Simulation summary

With DD-r2SCAN, we obtain for Hf-site vanadium in monoclinic hafnium oxide in P2₁/c (lowest-energy configuration for each charge state) (remark: the supercell may bias an open shell's anisotropy; not checked against measurements) a lowest principal value of the elastic dipole (positive if it expands the crystal) (charge -1, Fermi level at the valence band top) of -7.2 eV, a middle principal value of the elastic dipole (positive if it expands the crystal) (charge -1, Fermi level at the valence band top) of -4.5 eV and a highest principal value of the elastic dipole (positive if it expands the crystal) (charge -1, Fermi level at the valence band top) of 0.0 eV.

With r²SCAN, we obtain for Zn on a lattice site in Ru (ruthenium) (remark: the same calculation in PBEsol missed its lab check) a lowest principal value of the elastic dipole (positive if it expands the crystal) of -0.3 eV, a middle principal value of the elastic dipole (positive if it expands the crystal) of -0.3 eV and a highest principal value of the elastic dipole (positive if it expands the crystal) of 2.6 eV.

With r²SCAN, we obtain for the complex formed by a Si antisite on the N site and the O interstitial in beta-silicon nitride in P6₃/m (lowest-energy configuration for each charge state) (remark: not checked against measurements) a lowest principal value of the elastic dipole (positive if it expands the crystal) (charge -3, Fermi level at the valence band top) of -2.3 eV, a middle principal value of the elastic dipole (positive if it expands the crystal) (charge -3, Fermi level at the valence band top) of 25.4 eV and a highest principal value of the elastic dipole (positive if it expands the crystal) (charge -3, Fermi level at the valence band top) of 29.5 eV.

With HSE06, we obtain for the Ti interstitial in GaN (gallium nitride) (lowest-energy configuration for each charge state) (remark: not checked against measurements) a lowest principal value of the elastic dipole (positive if it expands the crystal) (charge +2, Fermi level at the valence band top) of 10.4 eV, a middle principal value of the elastic dipole (positive if it expands the crystal) (charge +2, Fermi level at the valence band top) of 21.6 eV and a highest principal value of the elastic dipole (positive if it expands the crystal) (charge +2, Fermi level at the valence band top) of 21.6 eV.

With DD-r2SCAN, we obtain for interstitial N next to interstitial N in wurtzite AlN in P63mc (in its lowest form at each charge) (remark: not checked against measurements) a lowest principal value of the elastic dipole (positive if it expands the crystal) (charge +1, Fermi level at the valence band top) of 16.1 eV, a middle principal value of the elastic dipole (positive if it expands the crystal) (charge +1, Fermi level at the valence band top) of 18.8 eV and a highest principal value of the elastic dipole (positive if it expands the crystal) (charge +1, Fermi level at the valence band top) of 41.3 eV.

Calculations on the complex formed by O-site N and O-site N in alpha-alumina (lowest-energy configuration for each charge state) with HSE06 (remark: not checked against measurements) yield a lowest principal value of the elastic dipole (positive if it expands the crystal) (charge 0) of -3.1 eV, a middle principal value of the elastic dipole (positive if it expands the crystal) (charge 0) of 9.7 eV and a highest principal value of the elastic dipole (positive if it expands the crystal) (charge 0) of 12.5 eV.

Calculations on an oxygen divacancy in quartz-type germanium dioxide (lowest-energy configuration for each charge state) with r²SCAN (remark: the supercell may bias an open shell's anisotropy; not checked against measurements) yield a lowest principal value of the elastic dipole (positive if it expands the crystal) (charge -1, Fermi level at the valence band top) of -4.6 eV, a middle principal value of the elastic dipole (positive if it expands the crystal) (charge -1, Fermi level at the valence band top) of -1.1 eV and a highest principal value of the elastic dipole (positive if it expands the crystal) (charge -1, Fermi level at the valence band top) of -0.6 eV.

With PBEsol, we obtain for the complex formed by Si-site Se and a vacancy on the Si sublattice in 4H-silicon carbide (in the lowest-energy configuration along its migration path) (remark: a rival form or path lies close; not checked against measurements) a lowest principal value of the elastic dipole (positive if it expands the crystal) (charge -2, Fermi level at the valence band top) of -9.8 eV, a middle principal value of the elastic dipole (positive if it expands the crystal) (charge -2, Fermi level at the valence band top) of 0.5 eV and a highest principal value of the elastic dipole (positive if it expands the crystal) (charge -2, Fermi level at the valence band top) of 8.7 eV.

With HSE06, we obtain for N on O's site next to a vacancy of O in HfZrO4 in Pc (an ordered alloy, in its lowest form at each charge) (remark: not checked against measurements) a lowest principal value of the elastic dipole (positive if it expands the crystal) (charge +1, Fermi level at the valence band top) of -5.0 eV, a middle principal value of the elastic dipole (positive if it expands the crystal) (charge +1, Fermi level at the valence band top) of 3.4 eV and a highest principal value of the elastic dipole (positive if it expands the crystal) (charge +1, Fermi level at the valence band top) of 6.9 eV.

Calculations on the complex formed by O-site C and O-site N in monoclinic zirconia in P2₁/c (lowest-energy configuration for each charge state) with DD-r2SCAN (remark: not checked against measurements) yield a lowest principal value of the elastic dipole (positive if it expands the crystal) (charge +1, Fermi level at the valence band top) of -4.6 eV, a middle principal value of the elastic dipole (positive if it expands the crystal) (charge +1, Fermi level at the valence band top) of 2.4 eV and a highest principal value of the elastic dipole (positive if it expands the crystal) (charge +1, Fermi level at the valence band top) of 5.0 eV.

With DD-r2SCAN, we obtain for In-site Os in bixbyite indium oxide in Ia3̄ (lowest-energy configuration for each charge state) (remark: the supercell may bias an open shell's anisotropy; not checked against measurements) a lowest principal value of the elastic dipole (positive if it expands the crystal) (charge +1, Fermi level at the valence band top) of -6.4 eV, a middle principal value of the elastic dipole (positive if it expands the crystal) (charge +1, Fermi level at the valence band top) of -5.7 eV and a highest principal value of the elastic dipole (positive if it expands the crystal) (charge +1, Fermi level at the valence band top) of -4.3 eV.

Calculations on the Pt–vacancy pair in Al (aluminum) (in the lowest-energy configuration along its migration path) with PBEsol (remark: this method missed its lab check) yield a lowest principal value of the elastic dipole (positive if it expands the crystal) of -7.8 eV, a middle principal value of the elastic dipole (positive if it expands the crystal) of -5.1 eV and a highest principal value of the elastic dipole (positive if it expands the crystal) of -5.1 eV.

With DD-r2SCAN, we obtain for Si-site Zn in low quartz (silica) (lowest-energy configuration for each charge state) (remark: depends on the cell's size; not checked against measurements) a lowest principal value of the elastic dipole (positive if it expands the crystal) (charge 0) of -12.1 eV, a middle principal value of the elastic dipole (positive if it expands the crystal) (charge 0) of 7.9 eV and a highest principal value of the elastic dipole (positive if it expands the crystal) (charge 0) of 17.9 eV.

With HSE06, we obtain for Mg-site Tc in MgO (magnesium oxide) (lowest-energy configuration for each charge state) (remark: the supercell may bias an open shell's anisotropy; not checked against measurements) a lowest principal value of the elastic dipole (positive if it expands the crystal) (charge +1, Fermi level at the valence band top) of 1.9 eV, a middle principal value of the elastic dipole (positive if it expands the crystal) (charge +1, Fermi level at the valence band top) of 3.5 eV and a highest principal value of the elastic dipole (positive if it expands the crystal) (charge +1, Fermi level at the valence band top) of 3.5 eV.

With DD-r2SCAN, we obtain for the complex formed by C on a lattice site and the Cr interstitial in Si (silicon) (lowest-energy configuration for each charge state) (remark: the pair may not be bound) a lowest principal value of the elastic dipole (positive if it expands the crystal) (charge +1, Fermi level at the valence band top) of -11.5 eV, a middle principal value of the elastic dipole (positive if it expands the crystal) (charge +1, Fermi level at the valence band top) of -8.7 eV and a highest principal value of the elastic dipole (positive if it expands the crystal) (charge +1, Fermi level at the valence band top) of -7.0 eV.

With PBEsol, we obtain for the Na interstitial in orthorhombic Si₂N₂O (disilicon dinitride oxide) in Cmc2₁ (in the lowest-energy configuration along its migration path) (remark: not checked against measurements) a lowest principal value of the elastic dipole (positive if it expands the crystal) (charge +1, Fermi level at the valence band top) of -1.7 eV, a middle principal value of the elastic dipole (positive if it expands the crystal) (charge +1, Fermi level at the valence band top) of -1.6 eV and a highest principal value of the elastic dipole (positive if it expands the crystal) (charge +1, Fermi level at the valence band top) of 1.2 eV.

With HSE06, we obtain for the complex formed by P-site O and the H interstitial in InP (indium phosphide) (lowest-energy configuration for each charge state) a lowest principal value of the elastic dipole (positive if it expands the crystal) (charge +2, Fermi level at the valence band top) of 2.3 eV, a middle principal value of the elastic dipole (positive if it expands the crystal) (charge +2, Fermi level at the valence band top) of 6.6 eV and a highest principal value of the elastic dipole (positive if it expands the crystal) (charge +2, Fermi level at the valence band top) of 7.8 eV.

Calculations on Cd on Mo's site in α-MoSi2 in I4/mmm with RPBE (remark: not checked against measurements) yield a lowest principal value of the elastic dipole (positive if it expands the crystal) of 8.7 eV, a middle principal value of the elastic dipole (positive if it expands the crystal) of 14.4 eV and a highest principal value of the elastic dipole (positive if it expands the crystal) of 14.4 eV.

With HSE06, we obtain for the complex formed by Ga-site Zn and a vacancy on the Ga sublattice in monoclinic gallium oxide (in the lowest-energy configuration along its migration path) (remark: the pair may not be bound; a rival form or path lies close; not checked against measurements) a lowest principal value of the elastic dipole (positive if it expands the crystal) (charge -4, Fermi level at the valence band top) of 2.3 eV, a middle principal value of the elastic dipole (positive if it expands the crystal) (charge -4, Fermi level at the valence band top) of 12.8 eV and a highest principal value of the elastic dipole (positive if it expands the crystal) (charge -4, Fermi level at the valence band top) of 15.4 eV.

With HSE06, we obtain for the P interstitial in zinc blende SiGe (alloy with ordered site occupancies, in the most stable geometry found along its diffusion pathway) (remark: a rival form or path lies close; not checked against measurements) a lowest principal value of the elastic dipole (positive if it expands the crystal) (charge +1, Fermi level at the valence band top) of 6.5 eV, a middle principal value of the elastic dipole (positive if it expands the crystal) (charge +1, Fermi level at the valence band top) of 10.0 eV and a highest principal value of the elastic dipole (positive if it expands the crystal) (charge +1, Fermi level at the valence band top) of 18.9 eV.

With r²SCAN, we obtain for Ga-site Sb in monoclinic InGaZnO₄ (IGZO) in P2/m (ordered-cation model, ground-state structure for each q) (remark: not checked against measurements) a lowest principal value of the elastic dipole (positive if it expands the crystal) (charge +2, Fermi level at the valence band top) of 8.0 eV, a middle principal value of the elastic dipole (positive if it expands the crystal) (charge +2, Fermi level at the valence band top) of 11.6 eV and a highest principal value of the elastic dipole (positive if it expands the crystal) (charge +2, Fermi level at the valence band top) of 19.4 eV.

Calculations on C on N's site next to a vacancy of N in BN in F-43m (in its lowest form at each charge) with HSE06 (remark: not checked against measurements) yield a lowest principal value of the elastic dipole (positive if it expands the crystal) (charge +2, Fermi level at the valence band top) of 10.6 eV, a middle principal value of the elastic dipole (positive if it expands the crystal) (charge +2, Fermi level at the valence band top) of 16.1 eV and a highest principal value of the elastic dipole (positive if it expands the crystal) (charge +2, Fermi level at the valence band top) of 19.3 eV.

With HSE06, we obtain for the complex formed by O-site N and the H interstitial in hexagonal lanthanum oxide (lowest-energy configuration for each charge state) (remark: not checked against measurements) a lowest principal value of the elastic dipole (positive if it expands the crystal) (charge 0) of 3.5 eV, a middle principal value of the elastic dipole (positive if it expands the crystal) (charge 0) of 5.3 eV and a highest principal value of the elastic dipole (positive if it expands the crystal) (charge 0) of 5.3 eV.

Calculations on the complex formed by As-site Sb and a vacancy on the As sublattice in CuAu-I ordered InGaAs₂ in P4̄m2 (alloy with ordered site occupancies, in the most stable geometry found along its diffusion pathway) with r²SCAN (remark: a rival form or path lies close; not checked against measurements) yield a lowest principal value of the elastic dipole (positive if it expands the crystal) (charge +1, Fermi level at the valence band top) of -6.0 eV, a middle principal value of the elastic dipole (positive if it expands the crystal) (charge +1, Fermi level at the valence band top) of 1.2 eV and a highest principal value of the elastic dipole (positive if it expands the crystal) (charge +1, Fermi level at the valence band top) of 8.8 eV.